Formula & Symmetry & Case & Theory & MLIP adsorption energy of S (MLIP-relaxed structure, no DFT relaxation) [eV] \\
\hline
Pd2Cu9Au2Zn3Sb2 & I4/mmm & (001) surface, slab: large & learned potential, on a structure that it relaxed and DFT didn't & 0.25 \\